Calculated properties

compound & symmetry & system & theory & remark & result \\
\hline
4H-SiC & - & defect pair of a scandium atom occupying a silicon lattice site and a carbon self-interstitial, 4H polytype, charge +1, Cs symmetry & r²SCAN & - & C-C bond distance at the defect site 1.263 Å; net spin magnetic moment 0 Bohr magnetons \\
SiH$_{4}$ adsorption complex on OH-covered amorphous SiO$_{2}$, with 4.1 OH groups/nm² & - & coverage 0.69 per nm², intact & r2SCAN+rVV10 & this method missed its lab check; one small patch, and a learned potential made the glass; the surface is metastable, as it has a lower form & binding energy to the surface (negative if bound) -0.33 eV \\
a shorted capacitor of tetragonal (P4mm) KNbO3 (001) between Rh(001) electrodes & - & 17 cation planes thick, ending in KO, fcc Rh strained to fit the film, abrupt single-domain model & TASK on r2SCAN+rVV10 geometries & the same calculation in r2SCAN+rVV10 missed its lab check; a band edge is near the Fermi level in r2SCAN+rVV10, so carriers may spill into the film; includes any change in the interface's bonding & change in electron barrier height on polarisation reversal (pointing away from the electrode minus towards it) 0.70 eV \\
amorphous oxide with a metal composition of In:Ga:Zn = 1:3:2 & - & Ga atom (neighbours O at 1.85, 1.88 and 1.89 Å; nearest metal Ga at 2.87 Å; 1.87 Å from the defect) with the most spin in its sphere at an O vacancy holding one H (charge 0; as H on metal; the missing O was bonded to 3 Ga; nearest metals Ga at 1.9 Å, Ga at 1.9 Å, Ga at 2.0 Å, Ga at 3.3 Å and Ga at 3.3 Å) & HSE06 on r2SCAN geometries & not checked against measurements; a learned potential made the glass; it may ionize in a larger cell; this method's Ga and In couplings were 30 to 70% too small in two measured radicals; the isotropic part lacks core polarization; this form is never the stable one in HSE06 & isotropic hyperfine parameter for ⁶⁹Ga 3691 MHz; smallest-magnitude principal value of the ⁶⁹Ga hyperfine tensor 3611 MHz; principal value of A(⁶⁹Ga) with the second-largest magnitude 3612 MHz; largest-magnitude ⁶⁹Ga A-tensor principal component 3850 MHz \\
cubic Cu & Fm$\bar{3}$m & ledge along [001] on the (110)-oriented surface, unreconstructed, one layer high, from the vicinal (320) surface with terraces 6.3 Å wide & r2SCAN+rVV10 on rescaled PBEsol geometries & this method missed its lab check & E$_{step}$ per period along the step 171 meV; step line energy 47.8 meV/Å \\
intermediate complex in the ligand exchange ZnCl$_{2}$ + AlH(CH$_{3}$)$_{2}$ → ZnHCl + Al(CH$_{3}$)$_{2}$Cl in the gas phase & - & singlet, with both the old and the new bonds & PW6B95-D3(BJ)//ωB97X-D3(BJ) & not checked against measurements & enthalpy minus the summed enthalpies of the isolated reactants, all at 298 K -133.9 kJ mol⁻¹ \\
hexagonal Si$_{3}$N$_{4}$ & P6$_{3}$/m & cleavage fracture along a (10$\bar{1}$0) sheet of H_i defects, β-Si3N4-type structure, 9.06 H per nm² or 2 per primitive cell of the plane, neutral cell, cut between atomic planes 1.24 Å apart, with Si outermost on both sides & r²SCAN & not checked against measurements; may depend on the slab's thickness & change in relaxed work of separation per H atom (bulk-to-surface segregation energy, negative if embrittling) -2.79 eV; relative change in relaxed cleavage energy compared with the pristine crystal -82.1 %; relaxed work of separation W$_{sep}$ (both surfaces combined) 0.881 J/m² \\
vacancy-compensated Hf-doped Al$_{0.75}$Sc$_{0.25}$N in the layered hexagonal phase, kept flat, with 6.25% Hf and 2.08% vacancies per cation site & - & stress-free, one quasi-random Al32Sc12Hf3N48 cell & r²SCAN & not checked against measurements & lattice parameter a 3.428 Å; unit-cell dimension along the c axis 4.307 Å \\